Computed values

compound & space group & method & calculated energy gap [eV] \\
\hline
AsBa$_{2}$PZn & No. 59 & HSE06 & 0.6 \\